First-principles data

formula; case; method; remark; lowest Zn 2p binding energy shift among 30 Zn sites with respect to the Zn average in the defect-free film [eV]; highest Zn 2p core-level shift among 30 Zn sites, relative to the mean Zn 2p binding energy of the defect-free film [eV]; Zn 2p core-level binding energy shift relative to the Zn average in the defect-free film, averaged over the 18 sites bonded to 3 O and 1 H [eV]; Zn 2p core-level binding energy shift relative to the Zn average in the defect-free film, averaged over the 12 sites bonded to 4 O and 1 H [eV]
amorphous form of InGaZnO₄; nearest metal to an H on metal at interstitial H (charge -1); LAK ΔSCF on r²SCAN geometries; "not checked against measurements; a learned potential made the glass; without the cell's charged background, about 0.2 eV higher per unit of positive charge; some sites include a lasting rearrangement of the glass; most sites probably have a lower form"; -0.54; 0.50; 0.00; -0.16